| compound | space group | system | theory | remark | result |
|---|---|---|---|---|---|
| AlMoO₇V | Pnma, No. 62 | holes in the valence band | HSE06 with spin–orbit coupling | - | maximum power factor divided by relaxation time at 600 K 13 ×10¹⁰ W/(m K² s); maximum power factor divided by relaxation time at 900 K 16 ×10¹⁰ W/(m K² s) |
| NbFeₓRh₁₋ₓP (x = 0.25) | Pnma, No. 62 | random mixed crystal | r2SCAN | - | mixing enthalpy 5.6 meV/atom; symmetric Margules parameter W 0.090 eV per shared site; net spin magnetization 0.13 μ_B/atom; (V − V_Vegard)/V_Vegard 0.7 % |
| Bi₂Ge₃Se₆ | R3m, No. 160 | conduction electrons | r2SCAN with spin–orbit coupling | The undoped crystal's own electrons and holes change the coefficient by 10 μV/K or more up to 10²¹ per cm³ at 300 K, up to 10²¹ at 600 K and up to 10²¹ at 900 K, and the second set's often at heavier doping and lower temperature too. Those values hang on the overlap, and on giving electrons and holes the same relaxation time. r2SCAN can close a real gap. HSE06 gives these bands no gap | Seebeck coefficient at room temperature and a carrier concentration of 1e+21 cm⁻³ -1 uV/K |
| CoZr6Cl15 | Im-3m | at 600 K | r2SCAN | - | upper cut-off frequency enclosing 50% of the integrated spectral thermal conductivity κ(ω) for 100 nm grains 34 1/cm; upper cut-off frequency enclosing 90% of the integrated spectral thermal conductivity κ(ω) for 100 nm grains 166 1/cm |
| Fe6IrGe | P4/mmm | - | r2SCAN | - | zz component of the Ir electric-field-gradient tensor in its principal axis system -4.48 ×10²¹ V/m²; Ir quadrupolar asymmetry parameter ηQ 0.00; modulus of the iridium nuclear quadrupole coupling e²Qq/h 88.4 MHz; highest-frequency Ir NQR line 44.2 MHz |
| α-AlF₃ | - | substitutional silicon on the aluminum site, in the growth limit that most favours this defect | r2SCAN with HSE06 band edges | - | midgap formation energy -0.31 eV |
| Co₂Ni₁₅Sc₂ | R-3m, No. 166 | - | r2SCAN with spin–orbit coupling | - | orbital moment of Sc for c-axis magnetisation -0.007 Bohr magnetons; local orbital moment on Sc for spin quantisation along the a axis -0.007 Bohr magnetons |
| HfTiO4 | I41/a | Hf vacancy | r2SCAN with HSE06 band edges | - | no-phonon line energy for electron trapping by the defect in charge state +1 3.40 eV; structural relaxation energy after a defect of charge +1 captures an electron 1.24 eV; peak photon energy emitted if electron capture by the +1 charge state is radiative 2.16 eV; PL band width W(300 K) for electron capture by the +1 state 0.76 eV |